Simulation summary

r2SCAN+rVV10 predicts that a Cl atom (in Cl2Si; bonded to Si; one of 2 alike) of reacted Si2Cl6 (split into Cl3Si2 (on Ru) and 3 × Cl (on Al and Ru)) on RuAl(110) (clean surface) (adsorbed at an areal density of 1.00/nm²) (remark: other products may be lower) has a bond length Cl-Si of 2.10 Å and a height above the adsorbate-free surface's top heavy atom of 3.3 Å.
r2SCAN+rVV10 predicts that a Cl atom (bonded to Si of the surface) of reacted SiCl2 (split into ClSi (on Si) and Cl (on Si)) on clean (100) surface of silicon with p(2×2) ordering of buckled dimers (adsorbed at an areal density of 0.85/nm²) (remark: other products may be lower) has a bond length Cl-Si (to the surface) of 2.08 Å and a height above the adsorbate-free surface's top heavy atom of 1.6 Å.